compound  symmetry  theory  result
Sn3CdP8  R-3  r²SCAN with the coupling to phonons  r2SCAN Sommerfeld coefficient 12.08 mJ/(mol K²)
Cu3Na3O2Te  R-3m  r²SCAN  V/N 17.6 Å³/atom
Pd6Sc2H  P4/mmm  r²SCAN  E_form -0.80 eV per atom
K2AuScI6  P4/mmm  r²SCAN+rVV10  CBM effective mass 0.28 mₑ
Mn2NiF6  R3  PBE+U  max. atomic moment 4.27 Bohr magnetons; magnetisation μ_0M 0.18 T; energy change from FM to the most stable non-FM ordering -12 meV per magnetic atom
B2SeS  R3m  r²SCAN+rVV10  effective hole mass m_h* along the direction of largest mass 1.49 mₑ; energy separation between the highest and second-highest valence bands at the VBM k-point 1.01 eV; minimum CB to CB+1 separation ΔE_min around the CBM 0.60 eV; minimum splitting between the top two valence bands near the VBM 0.91 eV
Cs3TaO8  I-42m  r²SCAN, of the electrons alone, at long wavelengths  index of refraction (n) 1.660; birefringence magnitude 0.014
AgRhC2O6  R-3  r²SCAN+D4  E_form -1.13 eV per atom